Computed values

H transfer to the surface (SiH$_{4}$* → SiH$_{3}$* + H*) on the Si-terminated (112) slab of tetragonal MoSi$_{2}$ with a preadsorbed I layer of 6.5 atoms nm⁻², periodic surface cell of 1.24 square nanometres by rev-vdW-DF2 (remark: this method missed its lab check on clean surfaces' barriers; the layer has a lower arrangement that the search missed; the surface itself rearranges) → energy of the transition state relative to the gas-phase reactant 0.91 eV
the reaction SiCl2* → SiCl* + Cl* on Si-terminated Mo3Si(110) precovered with 14.8 Si per nm², 1.35 nm² cell by r2SCAN+rVV10//rev-vdW-DF2 (remark: the same calculation in rev-vdW-DF2 missed its lab check on clean surfaces' barriers; the layer has a lower arrangement that the search missed) → energy of the transition state relative to the gas-phase reactant -1.74 eV, energy of the transition state less that on the clean surface, both relative to the gas 0.48 eV
the reaction NH3* → NH2* + H* on Mo(321) precovered with 2.7 CH2CHCH2 per nm², 1.11 nm² cell by optB88-vdW//rev-vdW-DF2 (remark: the same calculation in rev-vdW-DF2 missed its lab check on clean surfaces' barriers; any barrier to entering the layer is left out) → energy of the transition state relative to the gas-phase reactant -0.18 eV
surface reaction SiH$_{2}$I$_{2}$* → SiH$_{2}$I* + I* over PtSi(011), Si-terminated, axes b < a < c, with a preadsorbed Pt density of 17.7 per nm², periodic surface cell of 1.58 square nanometres by r2SCAN+rVV10//rev-vdW-DF2 (remark: the same calculation in rev-vdW-DF2 missed its lab check on clean surfaces' barriers; the saddle is mainly another motion than the bond's breaking; further bonds break past the saddle) → energy of the transition state relative to the gas-phase reactant -1.37 eV, energy of the transition state less that on the clean surface, both relative to the gas -0.80 eV
reaction Ir(EtCp)(CO)2* → Ir(CO)2* + (EtCp)* on Ir(111) precovered with 5.6 CO per nm², periodic surface cell of 1.61 square nanometres by optB88-vdW//rev-vdW-DF2 (remark: the same calculation in rev-vdW-DF2 missed its lab check on clean surfaces' barriers; any barrier to entering the layer is left out) → energy of the transition state relative to the gas-phase reactant -2.40 eV
surface reaction AlI$_{3}$(ads) → AlI$_{2}$(ads) + I(ads) on Al/Ni-terminated NiAl(110) initially covered with 7.5 Cl adatoms per nm², periodic surface cell of 0.94 square nanometres by rev-vdW-DF2 (remark: this method missed its lab check on clean surfaces' barriers; the saddle has no imaginary mode on a rigid slab; any barrier to entering the layer is left out) → energy of the transition state relative to the gas-phase reactant -0.80 eV
reaction Co(iPr-dad)2* → Co(iPr-dad)* + iPr-dad* on Si-terminated CoSi2(111) precovered with 16.1 Si per nm², 1.49 nm² cell, iPr-dad: 1,4-diisopropyl-1,4-diazabutadiene by RPBE//rev-vdW-DF2 (remark: the surface itself rearranges; only an estimate, as no saddle converged) → energy of the transition state relative to the gas-phase reactant 2.40 eV
reaction Al(C$_{2}$H$_{5}$)$_{3}$* → Al(C$_{2}$H$_{5}$)$_{2}$* + C$_{2}$H$_{5}$* on Al/Rh-terminated RhAl(110) precovered with 5.9 Cl per nm², periodic surface cell of 1.01 square nanometres by r2SCAN+rVV10//rev-vdW-DF2 (remark: the same calculation in rev-vdW-DF2 missed its lab check on clean surfaces' barriers; the saddle has no imaginary mode on a rigid slab; the layer rearranges into a higher form than its reference, and a lower one may exist; any barrier to entering the layer is left out) → energy of the transition state relative to the gas-phase reactant -0.76 eV
reaction Rh(EtCp)(cod)* → Rh(cyclo[CCH2CH2CHCHCH2CH2CH])(EtCp)* + H* on Rh(211) precovered with 7.9 NH per nm², 1.78 nm² cell, cod: 1,5-cyclooctadiene by RPBE//rev-vdW-DF2 (remark: any barrier to entering the layer is left out) → energy of the transition state relative to the gas-phase reactant 1.67 eV
reaction Ru(hfac)2(CO)2* → Ru(hfac)(CO)2* + hfac* on Ru(0001) precovered with 0.6 hfac per nm², 1.59 nm² cell, hfac: hexafluoroacetylacetonate by r2SCAN+rVV10//rev-vdW-DF2 (remark: the same calculation in rev-vdW-DF2 missed its lab check on clean surfaces' barriers; any barrier to entering the layer is left out; DFT didn't follow the whole path) → energy of the transition state relative to the gas-phase reactant -3.11 eV
Nb(CH$_{3}$)$_{3}$Cl$_{2}$* → Nb(CH$_{3}$)$_{2}$Cl$_{2}$* + CH$_{3}$* on Cl-precovered, Si-terminated NbSi$_{2}$(10$\bar{1}$2) (7.8 Cl/nm²), periodic surface cell of 1.53 square nanometres by rev-vdW-DF2 (remark: this method missed its lab check on clean surfaces' barriers; the layer has a lower arrangement that the search missed; the surface itself rearranges; any barrier to entering the layer is left out; DFT didn't follow the whole path) → energy of the transition state relative to the gas-phase reactant 0.09 eV
reaction NiCp(NO)* → Ni(Cp)* + NO* on Ni/Si-terminated NiSi(111) precovered with 2.6 N(CH3)2 per nm², periodic surface cell of 1.16 square nanometres by rev-vdW-DF2 (remark: this method missed its lab check on clean surfaces' barriers; the layer rearranges into a higher form than its reference, and a lower one may exist) → energy of the transition state relative to the gas-phase reactant -1.35 eV, energy of the transition state less that on the clean surface, both relative to the gas 1.15 eV
splitting of surface-bound NH$_{3}$ into adsorbed NH$_{2}$ and one hydrogen adatom on the silicon-terminated (10$\bar{1}$2) face of TaSi$_{2}$ precovered with 7.9 nitrogen atoms per square nanometer, periodic surface cell of 1.53 square nanometres by r2SCAN+rVV10//rev-vdW-DF2 (remark: the same calculation in rev-vdW-DF2 missed its lab check on clean surfaces' barriers; the barrier may be too high, as the path starts above the reactants' lowest state; the surface itself rearranges; the layer rearranges into a higher form than its reference, and a lower one may exist; the search may have missed a lower arrangement of the layer; may include a further rebuilding of the surface; any barrier to entering the layer is left out) → energy of the transition state relative to the gas-phase reactant -0.35 eV
Si$_{2}$Cl$_{6}$* → 2 SiCl$_{3}$* reaction on the silicon-terminated (111) surface of the C54 polymorph of TiSi$_{2}$ carrying 3.7 CH$_{3}$CH(CH$_{3}$)O nm⁻², periodic surface cell of 1.36 square nanometres by RPBE//rev-vdW-DF2 (remark: the barrier may be too high, as the path starts above the reactants' lowest state; the surface itself rearranges; the layer rearranges into a higher form than its reference, and a lower one may exist; only an estimate, as no saddle converged) → energy of the transition state relative to the gas-phase reactant 3.28 eV
reaction AlH3(N(CH3)3)* → AlH3* + N(CH3)3* on Al-terminated RuAl(100) precovered with 14.9 Al per nm², periodic surface cell of 1.07 square nanometres by RPBE//rev-vdW-DF2 (remark: the layer is metastable) → energy of the transition state relative to the gas-phase reactant 0.17 eV
the reaction Al(CH3CH(CH2)CH3)2(EtCp)* → Al(CH3CH(CH2)CH3)2* + (EtCp)* on Al-terminated Ni2Al3(10-11) by RPBE//rev-vdW-DF2 (remark: the top lies below the separated reactants or products) → energy of the transition state relative to the gas-phase reactant -0.25 eV
reaction Ru(CO)4* → Ru(CO)3* + CO* on Ru/Si-terminated CsCl-type RuSi(110) precovered with 5.1 Cl per nm², periodic surface cell of 0.97 square nanometres by RPBE//rev-vdW-DF2 (remark: the barrier may be too high, as the path starts above the reactants' lowest state; the saddle has no imaginary mode on a rigid slab; the layer rearranges into a higher form than its reference, and a lower one may exist) → energy of the transition state relative to the gas-phase reactant -0.35 eV
Ni(CH$_{2}$CHCH$_{2}$)$_{2}$* → Ni(CH$_{2}$CHCH$_{2}$)(CH$_{2}$CHCH)* + H* on the Ni-terminated (100) surface of δ-Ni$_{2}$Si (b < a < c setting) with 2.9 N(CH$_{3}$)$_{2}$/nm² preadsorbed, periodic surface cell of 1.05 square nanometres by r2SCAN+rVV10//rev-vdW-DF2 (remark: the same calculation in rev-vdW-DF2 missed its lab check on clean surfaces' barriers; the layer rearranges into a higher form than its reference, and a lower one may exist) → energy of the transition state relative to the gas-phase reactant -1.15 eV
RhCl(CO)$_{2}$* → Rh(CO)$_{2}$* + Cl* (MnP-type RhSi(011), b < a < c, Si-terminated, precovered with 12.6 Si nm⁻²), periodic surface cell of 1.58 square nanometres by r2SCAN+rVV10//rev-vdW-DF2 (remark: the same calculation in rev-vdW-DF2 missed its lab check on clean surfaces' barriers; the saddle has no imaginary mode on a rigid slab; the search may have missed a lower arrangement of the layer; the saddle is mainly another motion than the bond's breaking) → energy of the transition state relative to the gas-phase reactant -3.11 eV, energy of the transition state less that on the clean surface, both relative to the gas 0.51 eV
the reaction SiCl4* → SiCl3* + Cl* on Co/Si-terminated CoSi(100) precovered with 1.9 (EtCp) per nm², 1.56 nm² cell by optB88-vdW//rev-vdW-DF2 (remark: the same calculation in rev-vdW-DF2 missed its lab check on clean surfaces' barriers; any barrier to entering the layer is left out; DFT didn't follow the whole path) → energy of the transition state relative to the gas-phase reactant -0.25 eV